TaCp(CO)2 adsorbed on N-terminated ε-TaN(10-11); rev-vdW-DF2; net Bader charge of the adsorbate: -1.19 e; adsorption-induced work function change at a coverage of one adsorbate per 1.96 nm²: -0.07 eV; highest adsorbate normal-mode frequency (harmonic approximation): 3171 1/cm
adsorbed atomic chlorine on the pristine β-Si3N4(10-10) surface, θ = 0.76 nm⁻²; r2SCAN+rVV10; net Bader charge of the adsorbate: -0.78 e; adsorbate-induced shift of the vacuum level: -0.16 eV; magnitude of the net Hirshfeld spin moment on the adsorbate: 0.00 Bohr magnetons